Calculated properties

r2SCAN+rVV10 run on (001)-oriented ferroelectric PbTiO₃ film (P4mm) sandwiched between short-circuited ruthenium-terminated RuAl(001) electrodes, 17 cation planes thick, ending in PbO, CsCl-type RuAl strained to fit the film, abrupt single-domain model, at the interface that the polarization points toward (remark: not checked against measurements; the electrode is strained by up to 8.0%) finished: areal density of Pb(film)–Ru(electrode) contacts = 6.6 per nm², length of the shortest contact between lead in the film and ruthenium in the electrode = 2.67 Å, mean contact distance between the film's lead and the electrode's ruthenium atoms = 2.67 Å
r2SCAN+rVV10 run on FE PbZr₀.₅Ti₀.₅O₃ (tetragonal, P4mm, (001) orientation) between the O-terminated (101) faces of two RuO₂ electrodes shorted together, 11 cation planes thick, ending in PbO, ordered alloy, rutile RuO2 strained to fit the film, single domain, at the interface that the polarization points away from (remark: not checked against measurements; the electrode is strained by up to 5.5%; an interface reacted; the film reconstructed here) finished: areal density of Pb(film)–Ru(electrode) contacts = 11.5 per nm², length of the shortest contact between lead in the film and ruthenium in the electrode = 2.91 Å, mean contact distance between the film's lead and the electrode's ruthenium atoms = 3.27 Å